DFT-r2SCAN run on amorphous In-Ga mixed oxide with a molar In-to-Ga ratio of 1:1, O atom (bonded to 2 In and 2 Ga; 3.36 Å from the defect) at an O vacancy (charge 0; the missing O was bonded to 3 In and 1 Ga; nearest metals In at 1.7 Å, In at 2.0 Å, In at 2.4 Å, Ga at 2.4 Å and Ga at 3.4 Å) (remark: not checked against measurements; a learned potential made the glass; with the core hole its sign may differ) finished: O 1s BE shift (initial state only) vs. mean O BE of the defect-free film = 0.27 eV, initial-state ΔBE(O 1s) vs. the same atom without the defect = -0.16 eV
DFT-r2SCAN run on amorphous In-Ga-Zn-O (In:Ga:Zn = 2:1:2), O atom (bonded to 2 In and 1 Zn; 3.06 Å from the defect) at an O vacancy holding two H (charge +2; as one H on metal and a hydroxyl; the missing O was bonded to 3 In and 1 Zn; nearest metals Zn at 1.9 Å, In at 2.1 Å, In at 2.2 Å, Ga at 3.7 Å and In at 3.8 Å) (remark: not checked against measurements; a learned potential made the glass; without the cell's charged background, about 0.2 eV higher per unit of positive charge; with the core hole its sign may differ) finished: O 1s BE shift (initial state only) vs. mean O BE of the defect-free film = -0.22 eV, initial-state ΔBE(O 1s) vs. the same atom without the defect = 0.08 eV
DFT-r2SCAN run on amorphous Ga-Zn mixed oxide with a molar Ga-to-Zn ratio of 1:1, O atom (bonded to 2 Ga and 1 Zn; 2.61 Å from the defect) at an O vacancy (charge 0; the missing O was bonded to 2 Ga and 1 Zn; nearest metals Ga at 1.2 Å, Ga at 1.7 Å, Zn at 2.7 Å, Ga at 3.1 Å and Zn at 3.3 Å) (remark: not checked against measurements; a learned potential made the glass; with the core hole its sign may differ) finished: O 1s BE shift (initial state only) vs. mean O BE of the defect-free film = 0.06 eV, initial-state ΔBE(O 1s) vs. the same atom without the defect = 0.29 eV
DFT-r2SCAN run on amorphous In-Zn mixed oxide with a molar In-to-Zn ratio of 1:2, O atom (bonded to 2 In and 2 Zn; 2.63 Å from the defect) at an O vacancy (charge +2; the missing O was bonded to 4 Zn; nearest metals Zn at 2.0 Å, Zn at 2.1 Å, Zn at 2.3 Å, Zn at 2.5 Å and Zn at 3.5 Å) (remark: not checked against measurements; a learned potential made the glass; includes a lasting rearrangement of the glass; without the cell's charged background, about 0.2 eV higher per unit of positive charge; with the core hole its sign may differ) finished: O 1s BE shift (initial state only) vs. mean O BE of the defect-free film = 0.15 eV, initial-state ΔBE(O 1s) vs. the same atom without the defect = 0.11 eV
DFT-r2SCAN run on amorphous In-Ga-Zn-O (In:Ga:Zn = 1:1:2), O atom (bonded to 2 Ga and 2 Zn; to 2 Ga and 1 Zn without the defect; 3.01 Å from the defect) at an O vacancy (charge 0; the missing O was bonded to 2 In and 1 Ga; nearest metals Ga at 1.5 Å, In at 1.7 Å, In at 2.2 Å, Ga at 3.3 Å and Ga at 3.5 Å) (remark: not checked against measurements; a learned potential made the glass; with the core hole its sign may differ) finished: O 1s BE shift (initial state only) vs. mean O BE of the defect-free film = -0.16 eV, initial-state ΔBE(O 1s) vs. the same atom without the defect = -0.24 eV
DFT-r2SCAN run on amorphous In-Ga mixed oxide with a molar In-to-Ga ratio of 1:5, O atom (bonded to 2 In and 1 Ga; 2.74 Å from the defect) at interstitial H (charge +1; as a hydroxyl; nearest metals Ga at 2.4 Å, Ga at 2.5 Å, Ga at 2.7 Å, Ga at 2.7 Å and In at 3.5 Å) (remark: not checked against measurements; a learned potential made the glass; includes a lasting rearrangement of the glass; without the cell's charged background, about 0.2 eV higher per unit of positive charge; with the core hole its sign may differ) finished: O 1s BE shift (initial state only) vs. mean O BE of the defect-free film = -0.11 eV, initial-state ΔBE(O 1s) vs. the same atom without the defect = 0.03 eV
DFT-r2SCAN run on amorphous In-Zn mixed oxide with a molar In-to-Zn ratio of 2:1, O atom (neighbours Zn at 1.98 Å (which has 4 O), In at 2.09 Å (4 O), In at 2.18 Å (6 O), In at 2.23 Å (6 O); 3.18 Å from the defect) at an O vacancy holding one H (charge +1; as H on metal; the missing O was bonded to 3 In and 1 Zn; nearest metals In at 2.1 Å, Zn at 2.4 Å, In at 2.6 Å, In at 2.7 Å and In at 3.0 Å) (remark: not checked against measurements; a learned potential made the glass; includes a lasting rearrangement of the glass; without the cell's charged background, about 0.2 eV higher per unit of positive charge; with the core hole its sign may differ) finished: O 1s BE shift (initial state only) vs. mean O BE of the defect-free film = 0.47 eV, initial-state ΔBE(O 1s) vs. the same atom without the defect = 0.99 eV
DFT-r2SCAN run on amorphous In-Ga-Zn-O (In:Ga:Zn = 1:1:4), O atom (bonded to 1 In, 1 Ga and 1 Zn; 2.72 Å from the defect) at an O vacancy with one H 3.0 Å away (charge -1; as H on metal; the missing O was bonded to 1 In and 2 Zn; the metals nearest to the vacant site are In at 1.5 Å, Zn at 1.7 Å, Zn at 2.6 Å, Ga at 3.1 Å and Zn at 3.1 Å) (remark: not checked against measurements; a learned potential made the glass; metals trap two of the electrons, and in HSE06 such forms are almost never as stable as charge +1; without the cell's charged background, about 0.2 eV higher per unit of positive charge; with the core hole its sign may differ) finished: O 1s BE shift (initial state only) vs. mean O BE of the defect-free film = -0.34 eV, initial-state ΔBE(O 1s) vs. the same atom without the defect = -0.18 eV
DFT-r2SCAN run on amorphous Ga-Zn mixed oxide with a molar Ga-to-Zn ratio of 1:5, O atom (bonded to 4 Zn; 3.13 Å from the defect) at an O vacancy (charge +2; the missing O was bonded to 1 Ga and 3 Zn; nearest metals Zn at 2.3 Å, Zn at 2.4 Å, Zn at 2.5 Å, Ga at 3.1 Å and Zn at 3.4 Å) (remark: not checked against measurements; a learned potential made the glass; includes a lasting rearrangement of the glass; without the cell's charged background, about 0.2 eV higher per unit of positive charge; with the core hole its sign may differ) finished: O 1s BE shift (initial state only) vs. mean O BE of the defect-free film = 0.28 eV, initial-state ΔBE(O 1s) vs. the same atom without the defect = 0.26 eV
DFT-r2SCAN run on amorphous In-Ga-Zn-O (In:Ga:Zn = 2:1:1), O atom (bonded to 1 In, 2 Ga and 1 Zn; 3.13 Å from the defect) at interstitial H (charge -1; as H on metal; nearest metals In at 1.8 Å, Ga at 1.9 Å, Ga at 2.7 Å, Ga at 3.2 Å and In at 3.2 Å) (remark: not checked against measurements; a learned potential made the glass; the structure isn't a minimum in HSE06; usually not the lowest form at this charge; includes a lasting rearrangement of the glass; without the cell's charged background, about 0.2 eV higher per unit of positive charge; with the core hole its sign may differ) finished: O 1s BE shift (initial state only) vs. mean O BE of the defect-free film = 0.28 eV, initial-state ΔBE(O 1s) vs. the same atom without the defect = 0.14 eV
DFT-r2SCAN run on amorphous InGaZnO₄ with a low mass density of 4.75 g cm⁻³, O atom (bonded to 1 In and 2 Zn; 3.27 Å from the defect) at an O vacancy with one H 4.3 Å away (charge +1; as H on metal; the missing O was bonded to 2 In and 1 Ga; the metals nearest to the vacant site are Ga at 1.9 Å, In at 2.4 Å, In at 2.9 Å, Zn at 3.3 Å and Zn at 4.0 Å) (remark: not checked against measurements; a learned potential made the glass; without the cell's charged background, about 0.2 eV higher per unit of positive charge; with the core hole its sign may differ) finished: O 1s BE shift (initial state only) vs. mean O BE of the defect-free film = 0.32 eV, initial-state ΔBE(O 1s) vs. the same atom without the defect = 0.16 eV
DFT-r2SCAN run on amorphous In-Ga-Zn-O (In:Ga:Zn = 1:3:2), O atom (bonded to 1 Ga and 2 Zn; 3.75 Å from the defect) at an O vacancy (charge 0; the missing O was bonded to 2 Ga and 1 Zn; nearest metals Ga at 1.7 Å, Ga at 1.7 Å, Zn at 2.8 Å, Ga at 3.2 Å and Ga at 3.3 Å) (remark: not checked against measurements; a learned potential made the glass; with the core hole its sign may differ) finished: O 1s BE shift (initial state only) vs. mean O BE of the defect-free film = -0.34 eV, initial-state ΔBE(O 1s) vs. the same atom without the defect = -0.11 eV
DFT-r2SCAN run on amorphous In-Ga-Zn-O (In:Ga:Zn = 4:1:1), O atom (bonded to 3 In and 1 Ga; 2.47 Å from the defect) at an O vacancy (charge 0; the missing O was bonded to 4 In; nearest metals In at 1.8 Å, In at 2.0 Å, In at 2.4 Å, In at 2.7 Å and In at 3.6 Å) (remark: not checked against measurements; a learned potential made the glass; it may ionize in a larger cell; with the core hole its sign may differ) finished: O 1s BE shift (initial state only) vs. mean O BE of the defect-free film = 0.44 eV, initial-state ΔBE(O 1s) vs. the same atom without the defect = 0.27 eV
DFT-r2SCAN run on amorphous In-Ga-Zn-O (In:Ga:Zn = 1:3:6), O atom (bonded to 1 Ga and 3 Zn; 2.74 Å from the defect) at an O vacancy (charge 0; the missing O was bonded to 1 Ga and 3 Zn; nearest metals Ga at 1.4 Å, Zn at 1.7 Å, Zn at 1.8 Å, Zn at 2.5 Å and Zn at 3.5 Å) (remark: not checked against measurements; a learned potential made the glass; with the core hole its sign may differ) finished: O 1s BE shift (initial state only) vs. mean O BE of the defect-free film = 0.21 eV, initial-state ΔBE(O 1s) vs. the same atom without the defect = -0.09 eV
DFT-r2SCAN run on amorphous In-Ga-Zn-O (In:Ga:Zn = 2:1:3), O atom (bonded to 3 In and 1 Zn; 2.71 Å from the defect) at an O vacancy holding one H (charge -1; as H on metal; the missing O was bonded to 2 In and 2 Zn; nearest metals Zn at 1.5 Å, In at 1.7 Å, Zn at 2.1 Å, In at 2.5 Å and In at 3.5 Å) (remark: not checked against measurements; a learned potential made the glass; it may ionize in a larger cell; metals trap two of the electrons, and in HSE06 such forms are almost never as stable as charge +1; without the cell's charged background, about 0.2 eV higher per unit of positive charge; with the core hole its sign may differ) finished: O 1s BE shift (initial state only) vs. mean O BE of the defect-free film = 0.08 eV, initial-state ΔBE(O 1s) vs. the same atom without the defect = -0.01 eV
DFT-r2SCAN run on amorphous Ga-Zn mixed oxide with a molar Ga-to-Zn ratio of 5:1, O atom (bonded to 3 Ga; 2.89 Å from the defect) at an O vacancy holding one H (charge -1; as H on metal; the missing O was bonded to 3 Ga and 1 Zn; nearest metals Ga at 1.6 Å, Ga at 1.7 Å, Ga at 2.3 Å, Zn at 2.6 Å and Ga at 3.4 Å) (remark: not checked against measurements; a learned potential made the glass; metals trap two of the electrons; without the cell's charged background, about 0.2 eV higher per unit of positive charge; with the core hole its sign may differ) finished: O 1s BE shift (initial state only) vs. mean O BE of the defect-free film = -0.58 eV, initial-state ΔBE(O 1s) vs. the same atom without the defect = -0.25 eV
DFT-r2SCAN run on amorphous In-Zn mixed oxide with a molar In-to-Zn ratio of 1:5, O atom (bonded to 4 Zn; 3.18 Å from the defect) at interstitial H (charge -1; as H on metal; nearest metals Zn at 1.7 Å, Zn at 1.7 Å, Zn at 1.9 Å, Zn at 3.1 Å and Zn at 3.2 Å) (remark: not checked against measurements; a learned potential made the glass; usually not the lowest form at this charge; without the cell's charged background, about 0.2 eV higher per unit of positive charge; with the core hole its sign may differ) finished: O 1s BE shift (initial state only) vs. mean O BE of the defect-free film = -0.05 eV, initial-state ΔBE(O 1s) vs. the same atom without the defect = 0.13 eV
DFT-r2SCAN run on amorphous In-Zn mixed oxide with a molar In-to-Zn ratio of 1:3, O atom (bonded to 1 In and 3 Zn; 3.73 Å from the defect) at an O vacancy with one H 2.5 Å away (charge -1; as H on metal; the missing O was bonded to 1 In and 3 Zn; the metals nearest to the vacant site are Zn at 1.5 Å, Zn at 1.7 Å, In at 2.1 Å, Zn at 2.1 Å and Zn at 3.1 Å) (remark: not checked against measurements; a learned potential made the glass; it may ionize in a larger cell; metals trap two of the electrons, and in HSE06 such forms are almost never as stable as charge +1; without the cell's charged background, about 0.2 eV higher per unit of positive charge; with the core hole its sign may differ) finished: O 1s BE shift (initial state only) vs. mean O BE of the defect-free film = 0.10 eV, initial-state ΔBE(O 1s) vs. the same atom without the defect = -0.02 eV
DFT-r2SCAN run on amorphous In-Ga-Zn-O (In:Ga:Zn = 5:1:6), O atom (bonded to 2 In and 2 Zn; 3.62 Å from the defect) at two interstitial H from a split H2 (charge 0; as one H on metal and a hydroxyl; the metals nearest to either H are Zn at 1.7 Å, Zn at 1.8 Å, In at 2.7 Å, Zn at 2.7 Å and Zn at 2.7 Å) (remark: not checked against measurements; a learned potential made the glass; with the core hole its sign may differ) finished: O 1s BE shift (initial state only) vs. mean O BE of the defect-free film = 0.06 eV, initial-state ΔBE(O 1s) vs. the same atom without the defect = 0.25 eV
DFT-r2SCAN run on amorphous In-Ga mixed oxide with a molar In-to-Ga ratio of 2:1, O atom (bonded to 4 In; 3.04 Å from the defect) at an O vacancy with one H 4.1 Å away (charge -1; as H on metal; the missing O was bonded to 1 In and 2 Ga; the metals nearest to the vacant site are In at 1.6 Å, In at 1.6 Å, In at 2.9 Å, In at 3.2 Å and Ga at 3.5 Å) (remark: not checked against measurements; a learned potential made the glass; metals trap two of the electrons, and in HSE06 such forms are almost never as stable as charge +1; without the cell's charged background, about 0.2 eV higher per unit of positive charge; with the core hole its sign may differ) finished: O 1s BE shift (initial state only) vs. mean O BE of the defect-free film = -0.15 eV, initial-state ΔBE(O 1s) vs. the same atom without the defect = -0.20 eV
DFT-r2SCAN run on amorphous In-Ga-Zn-O (In:Ga:Zn = 3:1:1), O atom (bonded to 3 In and 1 Ga; 2.56 Å from the defect) at interstitial H (charge -1; as a hydroxyl; nearest metals In at 2.6 Å, Zn at 2.8 Å, In at 2.8 Å, In at 2.9 Å and In at 3.0 Å) (remark: not checked against measurements; a learned potential made the glass; it may ionize in a larger cell; metals trap two of the electrons, and in HSE06 such forms are almost never as stable as charge +1; includes a lasting rearrangement of the glass; without the cell's charged background, about 0.2 eV higher per unit of positive charge; with the core hole its sign may differ) finished: O 1s BE shift (initial state only) vs. mean O BE of the defect-free film = -0.30 eV, initial-state ΔBE(O 1s) vs. the same atom without the defect = -0.11 eV
DFT-r2SCAN run on amorphous In-Ga-Zn-O (In:Ga:Zn = 2:3:1), O atom (bonded to 1 In and 2 Ga; 3.26 Å from the defect) at an O vacancy (charge +2; the missing O was bonded to 1 In and 2 Ga; nearest metals Ga at 2.3 Å, Ga at 2.4 Å, In at 2.6 Å, Zn at 2.8 Å and Ga at 3.1 Å) (remark: not checked against measurements; a learned potential made the glass; includes a lasting rearrangement of the glass; without the cell's charged background, about 0.2 eV higher per unit of positive charge; with the core hole its sign may differ) finished: O 1s BE shift (initial state only) vs. mean O BE of the defect-free film = -0.39 eV, initial-state ΔBE(O 1s) vs. the same atom without the defect = 0.13 eV
DFT-r2SCAN run on amorphous Ga-Zn mixed oxide with a molar Ga-to-Zn ratio of 1:2, O atom (bonded to 1 Ga and 2 Zn; 2.92 Å from the defect) at an O vacancy (charge +2; the missing O was bonded to 1 Ga and 2 Zn; nearest metals Zn at 1.7 Å, Ga at 2.6 Å, Zn at 3.1 Å, Zn at 3.2 Å and Ga at 3.3 Å) (remark: not checked against measurements; a learned potential made the glass; without the cell's charged background, about 0.2 eV higher per unit of positive charge; with the core hole its sign may differ) finished: O 1s BE shift (initial state only) vs. mean O BE of the defect-free film = -0.12 eV, initial-state ΔBE(O 1s) vs. the same atom without the defect = 0.41 eV
DFT-r2SCAN run on amorphous In-Zn mixed oxide with a molar In-to-Zn ratio of 5:1, O atom (bonded to 4 In; 2.66 Å from the defect) at an O vacancy (charge +2; the missing O was bonded to 4 In; nearest metals In at 2.4 Å, In at 2.4 Å, In at 2.5 Å, In at 2.6 Å and Zn at 3.7 Å) (remark: not checked against measurements; a learned potential made the glass; without the cell's charged background, about 0.2 eV higher per unit of positive charge; with the core hole its sign may differ) finished: O 1s BE shift (initial state only) vs. mean O BE of the defect-free film = 0.84 eV, initial-state ΔBE(O 1s) vs. the same atom without the defect = 0.45 eV
DFT-r2SCAN run on amorphous In-Ga-Zn oxide (In:Ga:Zn = 1:4:1), O atom (bonded to 2 In and 2 Ga; 2.70 Å from the defect) at an O vacancy holding one H (charge -1; as H on metal; the missing O was bonded to 1 In and 3 Ga; nearest metals Ga at 1.8 Å, Ga at 2.0 Å, In at 2.5 Å, Ga at 2.5 Å and Ga at 3.1 Å) (remark: not checked against measurements; a learned potential made the glass; metals trap two of the electrons, and in HSE06 such forms are almost never as stable as charge +1; without the cell's charged background, about 0.2 eV higher per unit of positive charge; with the core hole its sign may differ) finished: O 1s BE shift (initial state only) vs. mean O BE of the defect-free film = -0.21 eV, initial-state ΔBE(O 1s) vs. the same atom without the defect = 0.16 eV
DFT-r2SCAN run on amorphous In-Ga-Zn-O (In:Ga:Zn = 10:1:1), O atom (bonded to 4 In; 3.31 Å from the defect) at interstitial H (charge -1; as a hydroxyl; nearest metals In at 2.4 Å, In at 2.5 Å, In at 2.7 Å, In at 2.9 Å and Ga at 3.2 Å) (remark: not checked against measurements; a learned potential made the glass; it may ionize in a larger cell; metals trap two of the electrons, and in HSE06 such forms are almost never as stable as charge +1; includes a lasting rearrangement of the glass; without the cell's charged background, about 0.2 eV higher per unit of positive charge; with the core hole its sign may differ) finished: O 1s BE shift (initial state only) vs. mean O BE of the defect-free film = -0.40 eV, initial-state ΔBE(O 1s) vs. the same atom without the defect = 0.01 eV
DFT-r2SCAN run on amorphous In-Ga-Zn-O (In:Ga:Zn = 3:1:2), O atom (bonded to 1 In, 1 Ga and 1 Zn; 2.86 Å from the defect) at an O vacancy holding one H (charge -1; as H on metal; the missing O was bonded to 1 In and 3 Zn; nearest metals Zn at 1.7 Å, Zn at 1.9 Å, In at 2.0 Å, Zn at 2.1 Å and Zn at 3.3 Å) (remark: not checked against measurements; a learned potential made the glass; it may ionize in a larger cell; metals trap two of the electrons, and in HSE06 such forms are almost never as stable as charge +1; without the cell's charged background, about 0.2 eV higher per unit of positive charge; with the core hole its sign may differ) finished: O 1s BE shift (initial state only) vs. mean O BE of the defect-free film = -0.38 eV, initial-state ΔBE(O 1s) vs. the same atom without the defect = 0.05 eV
DFT-r2SCAN run on amorphous In-Ga-Zn oxide (In:Ga:Zn = 1:2:1), O atom (bonded to 2 Ga and 1 Zn; 3.36 Å from the defect) at an O vacancy (charge +2; the missing O was bonded to 1 In, 1 Ga and 1 Zn; nearest metals Zn at 2.5 Å, In at 2.8 Å, Ga at 2.9 Å, Ga at 3.2 Å and Zn at 3.3 Å) (remark: not checked against measurements; a learned potential made the glass; without the cell's charged background, about 0.2 eV higher per unit of positive charge; with the core hole its sign may differ) finished: O 1s BE shift (initial state only) vs. mean O BE of the defect-free film = -0.37 eV, initial-state ΔBE(O 1s) vs. the same atom without the defect = 0.12 eV
DFT-r2SCAN run on a-Ga₂O₃, O atom (bonded to 3 Ga; 1.94 Å from the defect) at interstitial H (charge +1; as a hydroxyl; nearest metals Ga at 2.5 Å, Ga at 2.5 Å, Ga at 2.8 Å, Ga at 2.9 Å and Ga at 3.2 Å) (remark: not checked against measurements; a learned potential made the glass; includes a lasting rearrangement of the glass; without the cell's charged background, about 0.2 eV higher per unit of positive charge; with the core hole its sign may differ) finished: O 1s BE shift (initial state only) vs. mean O BE of the defect-free film = 0.86 eV, initial-state ΔBE(O 1s) vs. the same atom without the defect = 0.27 eV
DFT-r2SCAN run on amorphous Ga-Zn oxide (Ga:Zn = 2:1), O atom (bonded to 2 Ga and 1 Zn; 3.07 Å from the defect) at interstitial H (charge +1; as a hydroxyl; nearest metals Ga at 2.3 Å, Ga at 2.4 Å, Ga at 2.6 Å, Zn at 2.6 Å and Zn at 3.0 Å) (remark: not checked against measurements; a learned potential made the glass; without the cell's charged background, about 0.2 eV higher per unit of positive charge; with the core hole its sign may differ) finished: O 1s BE shift (initial state only) vs. mean O BE of the defect-free film = 0.10 eV, initial-state ΔBE(O 1s) vs. the same atom without the defect = -0.02 eV
DFT-r2SCAN run on amorphous In-Ga mixed oxide with a molar In-to-Ga ratio of 3:1, O atom (bonded to 3 In; 3.60 Å from the defect) at interstitial H (charge +1; as a hydroxyl; nearest metals Ga at 2.4 Å, In at 2.6 Å, In at 2.7 Å, In at 2.8 Å and In at 3.1 Å) (remark: not checked against measurements; a learned potential made the glass; without the cell's charged background, about 0.2 eV higher per unit of positive charge; with the core hole its sign may differ) finished: O 1s BE shift (initial state only) vs. mean O BE of the defect-free film = -0.64 eV, initial-state ΔBE(O 1s) vs. the same atom without the defect = 0.04 eV
DFT-r2SCAN run on a-In₂O₃, O atom (bonded to 3 In; 3.16 Å from the defect) at interstitial H (charge -1; as H on metal; nearest metals In at 1.9 Å, In at 2.8 Å, In at 2.8 Å, In at 3.1 Å and In at 3.5 Å) (remark: not checked against measurements; a learned potential made the glass; usually not the lowest form at this charge; without the cell's charged background, about 0.2 eV higher per unit of positive charge; with the core hole its sign may differ) finished: O 1s BE shift (initial state only) vs. mean O BE of the defect-free film = -0.53 eV, initial-state ΔBE(O 1s) vs. the same atom without the defect = -0.07 eV